GGA-PBEsol gives Ta₇In (space group Cmmm) (at 3 GPa) a volume of 17.7 Å³ per atom.
SevenNet-0 (machine-learned potential) gives TiGa₂ (space group Cmmm) a lowest optical phonon at the zone centre (negative if imaginary) of 95.71 cm⁻¹.
PET-OMat-S (machine-learned potential) gives Co₂BiCu₂In (space group P3m1) a bulk modulus of 80 GPa.
WC predicts that Sc₆ZnS₂ (space group P6̄2c) (remark: doubtful: it includes the strain energy of another functional's geometry) has an energy relative to the P-62m order with 0% unlike pairs of -44.91 meV/atom.
mTASK predicts that SrCaPb (space group Pnma) has a theoretical band gap of 1.26 eV.
GGA-PBEsol gives MgVF₆ (space group C2/m) (-2% biaxial strain in the (100) plane) a largest spin moment on one atom of 0.899 μB, an energy relative to the unstrained cell of 2.876 meV/atom and a mean in-plane stress, positive in tension of -1.800 GPa.
vdW-DF predicts that C₄H₁₂Cl₂CoN₂₀ (space group P4nc) (remark: doubtful) has a hole mass (harmonic mean over directions) of 1.637 m_e.
GGA-PBEsol gives Ca₃In₂O₆ (space group I4/mmm) a median energy of the optical transitions of 6.878 eV.
r²SCAN gives GaNbO₄ (space group Pnc2) a formation energy of -2.59 eV per atom.
HISS+SOC predicts that C₆H₆ClNO (space group P2₁) has a theoretical smallest direct gap of 5.220 eV.
AK13 gives ZrGeO₄ (space group P4/nbm) (+1% biaxial strain in the (001) plane) a theoretical band gap of 4.19 eV.
MS1 gives Hf₄Si₂CN (space group P3̄m1) a density of states within about 0.2 eV of the Fermi level of 0.313 states/eV per atom.
GGA-PBEsol predicts that In₂Al₄As₅P (space group P3m1) has an elastic constant C13 of 35.55 GPa, an elastic constant C33 of 138.7 GPa, an elastic constant C44 of 27.63 GPa, a Poisson's ratio (Hill average) of 0.285, a Vickers hardness (empirical estimate) of 5.145 GPa and a longitudinal speed of sound in a polycrystal of 5.152 km/s.
SevenNet-0 (machine-learned potential) predicts that LaYCN₂O₂ (space group P3m1) has an elastic constant C44 of 13.48 GPa, a Poisson's ratio (Hill average) of 0.393, a longitudinal speed of sound in a polycrystal of 5.574 km/s, a transverse speed of sound in a polycrystal of 2.342 km/s and an elastic Debye temperature of 316.0 K.
LDA predicts that Sc₄Tl₄Te₇Se (space group R3m) (remark: doubtful: it includes the strain energy of another functional's geometry) has a formation energy of -0.92 eV per atom.
GGA-PBEsol predicts that Ru₂Ni (space group Pnma) (on the lattice of Co2Ni) has a theoretical band gap of 0.00 eV.